compound & case & functional & result \\
\hline
Pt (platinum) & - & LDA & density of states N(E) averaged over approximately E$_F$ ± 0.2 eV 1.716 states/eV per atom; Fermi velocity averaged over the Fermi surface 4.485 10⁵ m/s \\
vulcanite copper(II) telluride & neutral Cu vacancy, 32-atom supercell, Te-rich conditions & rVV10 & formation energy E$_f$ 0.20 eV \\